DFT results

compound  symmetry  system  functional  remark  result
Ta2NbP3  Amm2  -  r2SCAN  -  density of states within about 0.2 eV of the Fermi level 0.148 states/eV per atom
K  #229  (110) slab, film thickness 7.4 Å  PBE  -  density of states within about 0.2 eV of the Fermi level 0.816 states/eV per atom
AuIn2  -  (110) film, about 9 Å thick, with Pt for the outermost Au  PBEsol  -  density of states within about 0.2 eV of the Fermi level 0.460 states/eV per atom
Hf3CN2  #139  (110) slab, film thickness 9.2 Å  PBE  -  density of states within about 0.2 eV of the Fermi level 0.200 states/eV per atom
TiTaSi4  #13  (001) slab, film thickness 8.3 Å  PBEsol  -  density of states within about 0.2 eV of the Fermi level 0.534 states/eV per atom
rutile VO2  #136  (001) slab, film thickness 5.4 Å  revPBE  -  density of states within about 0.2 eV of the Fermi level 0.664 states/eV per atom
marcasite-type CuSe2  -  (100) slab, film thickness 7.5 Å  PBE+D3(BJ)  -  density of states within about 0.2 eV of the Fermi level 0.601 states/eV per atom
alpha-W  -  -  BLYP+SOC  -  density of states within about 0.2 eV of the Fermi level 0.441 states/eV per atom; mean Fermi velocity 8.104 10⁵ m/s
sudburyite (PdSb)  #194  (11-20) slab, film thickness 8.2 Å  revPBE  doubtful  density of states within about 0.2 eV of the Fermi level 0.440 states/eV per atom
RuIr  #166  (11-20) slab, film thickness 8.1 Å  revPBE  -  density of states within about 0.2 eV of the Fermi level 1.341 states/eV per atom
PdBr2  #166  sheet, thickness of 2 layers  rev-vdW-DF2  -  density of states within about 0.2 eV of the Fermi level 1.829 states/eV per atom
SnGe  #164  (10-10) slab, 7.6 Å thick hydrogen-passivated film  PBE  doubtful  density of states within about 0.2 eV of the Fermi level 0.049 states/eV per atom